{"compound": "an O vacancy near the interface of SiO2 on Si(001)", "system": "0.0 Å into the Si from interface 1, total charge 0, reaction: among the atoms of Si-Si + HCl, a step that breaks Si-Si and Cl-H and forms Si-H, Si-H and Si-Cl", "method": "hybrid DFT (HSE06)", "remark": "one path at one site in one model; a more direct path may be much lower; not checked against measurements", "energy at the top of the minimum-energy path relative to the unreacted neutral site and isolated HCl [eV]": 2.13}